First-principles data

Compound, System, Theory, Remark, Result
"amorphous mixed oxide of indium, gallium and zinc in the atomic proportions 3:2:1", "O atom (bonded to 2 In and 1 Ga; 2.96 Å from the defect) at an O vacancy (charge 0; the missing O was bonded to 3 In and 1 Ga; nearest metals Ga at 1.4 Å, In at 1.8 Å, In at 2.3 Å, In at 2.9 Å and Ga at 3.7 Å)", r²SCAN, not checked against measurements; a learned potential made the glass; the structure isn't a minimum in HSE06; with the core hole its sign may differ, "O 1s binding energy shift in the initial-state approximation, relative to the O mean in the pristine film 0.04 eV; initial-state O 1s core-level shift (CLS) from the same atom's binding energy in the pristine structure 0.11 eV"
"splitting of surface-bound SiHF₂ into surface-bound SiHF and one fluorine adatom on the silicon/titanium-terminated (131) face of C54 TiSi₂ (a-axis shortest, c-axis longest)", -, RPBE//rev-vdW-DF2, -, activation energy from the adsorbed reactant 0.14 eV
"dimerized (100) face of Si₀.₅Ge₀.₅ (2×1 reconstruction, every dimer atom singly H-terminated)", "reaction Ge-H* + SiH2Cl2 → Ge-SiH2Cl* + HCl, cell footprint 1.22 nm², gas pressure set to 10 Pa", transition-state theory on r2SCAN+rVV10, this method missed its lab check on sticking probabilities; one random arrangement of the alloy; with estimated vibrations, "log10(r_net / s⁻¹) per site at 150 °C, competing reactions neglected -16.3; log10(r_net / s⁻¹) per site at 250 °C, competing reactions neglected -13.1; log10(r_net / s⁻¹) per site at 350 °C, competing reactions neglected -10.8; log10(r_net / s⁻¹) per site at 450 °C, competing reactions neglected -9.2"
the gas-phase dissociation NbEtCl4⁻ → NbEtCl3 + Cl⁻, -, ωB97M-V//ωB97X-D3(BJ), not checked against measurements, ΔE of dissociation at 0 K 2.38 eV
amorphous phase of Ta₂O₅, "one Ar atom, most stable site in a single supercell, center 2.51 Å from the nearest unperturbed host atom, shortest guest–host distance d(Ar–O) = 2.74 Å", rev-vdW-DF2 on r2SCAN+rVV10 geometries, not checked against measurements; a learned potential made the glass, "gas insertion energy E_ins (w.r.t. the free gas, negative for binding) 0.39 eV"
clean (0001) facet of Ru, "tetrakis(ethylmethylamido)hafnium adsorbed on a full inhibitor layer of butanal (bound by butanal → C4H7O* + ½ H2; 3.8 per nm²), less one molecule per cell,, surface cell area 1.57 nm²", r2SCAN+rVV10, -, nearest-neighbor distance from the molecule's H to surface Ru 2.32 Å; h(Hf) of the precursor above the uppermost heavy atom of the unperturbed layer 1.8 Å; adsorbate net charge from Bader analysis 0.04 e
Hi⁺ bonded to O at the 180° domain boundary on the (110) plane in polar Pca2₁ HfO₂, "with the tetragonal pattern reversed and the polar layers in register, charge +1, defect at (0.25, 0.75, 0.25) of the non-polar parent's cell, 3-fold O site, one defect per 73 Å² of wall", HSE06 on r2SCAN+rVV10 geometries, "not checked against measurements; uncorrected for its images' field, which can attract the wall", defect–domain-wall binding energy (positive = attractive) 0.163 eV; absolute energy difference between the two domains 0.001 eV
α-Ga₂O₃, "interstitial F atom, each chemical potential set to the energy per atom of the pure element", rev-vdW-DF2 with HSE06 band edges, a lower state may be missing; not checked against measurements, formation energy with the Fermi level at midgap 1.55 eV; most stable charge state with the Fermi level at midgap -1 e